DFT results

ICl [Aem2] / r2SCAN+D4 / formation energy -0.19 eV per atom [measured: ICl (α, P21/c): formation enthalpy = -8.44 kcal/mol (298 K)]
Li3MoF6 [R3] / r2SCAN+U / formation energy -3.02 eV per atom